Mg4NbO5 (magnesium niobium oxide) (#87)
functional: HSE06 hybrid DFT
calculated E_gap: 0.00 eV

Al3NAs2 (#119)
functional: revM11
calculated E_gap: 5.68 eV